Formula  Symmetry  Case  Method  Remark  Formation energy [eV/atom]
Ag3 Ba3 Ca1 Pd3 Sr2  C2, #5  -  vdW-DF  -  -0.58
Al1 N3 Sc1 Y1  Cm, #8  -  HSE06  -  -1.54
Cd7 S2 Se4 Te2 Zn1  Imm2, #44  -  vdW-DF3-opt1  doubtful: it includes the strain energy of another functional's geometry  -0.51
S1 Se1 Te1 Zn3  Imm2, #44  -  r2SCAN  -  -0.76
K2Au2ZrTe4  C222  -  SevenNet-l3i5 (machine-learned potential)  -  -0.79
Sb6 Sc5 Zr1  C2/m, #12  -  PBEsol  -  -0.94
Zr3Nb3Pt2  R32  -  PBEsol  -  -0.52
Au2 Ca1 Cu1 In3 Y2  Amm2, #38  -  r2SCAN  -  -0.74
Au2 Mg1 Rb2 Te4 Zn1  C222, #21  -  OFR2  doubtful: it includes the strain energy of another functional's geometry  -0.67
Ta5WMo4  P4/mmm  -  HSE06  doubtful: it includes the strain energy of another functional's geometry  -0.19
In2 Ru1 Zr6  P6̄2m, #189  -  r2SCAN  -  -0.37
Ca1 Hf1 O8 V2  I4̄m2, #119  -  mBEEF  doubtful: it includes the strain energy of another functional's geometry  -3.06
NaLiCuAs  Ama2  -  PBEsol  -  -0.37
Hf2 S4 Se2 Ta1  P3̄m1, #164  -  rVV10  -  -1.36
Ga4Al2AsSb5  C2  -  r2SCAN  -  -0.27
Pt2 S6 Zr1  C2/m, #12  two-dimensional structure, 1 layer thick  r²SCAN+D3(BJ)+SOC  doubtful: it includes the strain energy of another functional's geometry  -0.83